[r²SCAN] Mo2Pt2Cu (I4mm), on the lattice of Mo2Ag2Cu: electronic density of states near the Fermi level (within about 0.2 eV) = 0.582 states/eV per atom